Computed values

| Crystal | Theory | Remark | Reaction energy (each species adsorbed separately) [eV] |
|---|---|---|---|
| the reaction CCHCHCHCO* → CHCHCHC* + CO* on Rh(100) | optB88-vdW//rev-vdW-DF2 | not checked against measurements | -0.71 |